With r2SCAN+D3(BJ)-ATM, we obtain for KAsF<sub>4</sub> (C2, No. 5) (ε<sub>biax</sub> = -0.75% in the (001) plane) a volume per atom of 17 Å^3/atom.